Computed values

formula	case	theory	remark	result
hydroxylated monoclinic HfO2(-111), with 2.3 terminal OH, 2.3 bridging OH and 2.3 H2O per nm²	reaction O-H* + Hf(NEtMe)4 → O-Hf(NEtMe)3* + HNEtMe (first ligand exchange), periodic cell with a 1.31 nm² cross section	RPBE//r2SCAN+rVV10	r2SCAN+rVV10 missed its lab check on barriers; other bonds change too; the path ends above the lowest product, and the step's own rise may be far lower	effective activation barrier E_eff (maximum height of any state above any preceding state, desorption included) 1.27 eV
near-surface C diffusion into the Al-terminated Al3Ti(110) slab	starting at the energetically preferred surface site and ending at the preferred site in the first 2.15 Å below the surface, 1.4 C atoms/nm²	rev-vdW-DF2	not checked against measurements	zero-point-exclusive overall barrier height 0.45 eV; zero-point energy (ZPE) contribution to the activation barrier -0.02 eV
F migration toward the Ni/Si-terminated (010) face of NiSi from just beneath it	b < a < c setting, least strongly bound atom of a 5.2 nm⁻² F adlayer (3/cell), the rest staying adsorbed, lowest-energy site 2.15–4.3 Å deep → lowest-energy site ≤ 2.15 Å deep	RPBE on rescaled rev-vdW-DF2 geometries	not checked against measurements; a whole plane shifted sideways, so it may depend on the slab's size	zero-point-exclusive overall barrier height 0.78 eV
amorphous SiO2 with an OH coverage of 4.1 nm⁻²	etch step (*O)2SiF2 + HF(g) + NH3(g) → (*O)SiF3 + *OH + NH3(g) (HF breaking the Si-O back bond, with NH3 as the proton's relay), initial bond lengths at one Si site: Si–F 1.58 and 1.58 Å, Si–O 1.59 and 1.61 Å, cell area 1.45 nm²	ωB97M-V//r2SCAN+rVV10	r2SCAN+rVV10 missed its lab check on barriers; a barrierless path may exist; a better way to the gas may need less; a higher saddle may lie on the way; one patch of a glass that a learned potential made; one site of one small amorphous model; the reference surface relaxed to a lower form; the saddle covers only a later part of the step; the surface is metastable, as it has a lower form	max_(i<j) (Ej − Ei) along the reaction path, including desorption 1.55 eV